Crystal, Symmetry, Case, Theory, Remark, Substitution energy [eV]
Ti3Pt2NiGe3, Imm2, "point defect In_Ge (next to 2 Ni, 2 Pt and 6 Ti), 1 out of 12", HSE06, doubtful: it includes the strain energy of another functional's geometry, 1.8
ScNi2Ge3, Fmmm, "point defect Pt_Ni (5-fold site), 1 out of 8", HSE06, doubtful: it includes the strain energy of another functional's geometry, -0.3